{"formula": "rock salt titanium nitride", "case": "-3.6% [110] uniaxial strain, lateral dimensions fixed", "xc": "GGA-PBE", "theoretical band gap [eV]": 0.00, "lab value": "unstrained TiN (rock-salt (B1), Fm-3m): band gap = 0 eV (a metal, no gap)"}
{"formula": "InYN2", "sg": "P-4m2, tetragonal", "xc": "LDA", "mean atomic volume [A^3/atom]": 16.3}
{"formula": "ZrHfCN", "sg": "P3m1, trigonal", "xc": "r²SCAN", "orientationally averaged ρλ figure of merit [10⁻¹⁶ Ω m²]": 14.41, "(ρλ)_ab [10⁻¹⁶ Ω m²]": 22.59, "product of resistivity and electron mean free path along the c direction [10⁻¹⁶ Ω m²]": 8.354, "polycrystalline Poisson's ratio ν (Hill average)": 0.243, "longitudinal wave speed cL in a polycrystal [km/s]": 6.701, "shear sound speed (polycrystalline) [km/s]": 3.903}
{"formula": "Al3Cu", "sg": "I4/mmm, tetragonal", "xc": "GGA-PBE", "mean atomic volume [A^3/atom]": 15.2}
{"formula": "AlBNP", "sg": "P3m1", "case": "+1% uniaxial strain along [11-20]", "xc": "GGA-PBEsol", "mean atomic volume [A^3/atom]": 11.5}
{"formula": "lithium barium fluoride", "sg": "Pm-3m, cubic", "case": "+2% uniaxial strain parallel to [001]", "xc": "GW (G0W0@PBE)", "theoretical Eg^dir [eV]": 9.729, "lab value": "unstrained LiBaF3 (Pm-3m): band gap = 9.8 eV"}
{"formula": "Be2SrN2", "sg": "I4/mcm, tetragonal", "xc": "LAK", "average electron effective mass [m₀]": 0.43}
{"formula": "CuAu-ordered GaInP2", "sg": "P-4m2, tetragonal", "case": "+1.5% equibiaxial strain in (001)", "xc": "PET-OMat-S+D3(BJ) (machine-learned potential)", "strain energy per atom [meV per atom]": 3.132, "mean in-plane stress (negative in compression) [GPa]": 1.460}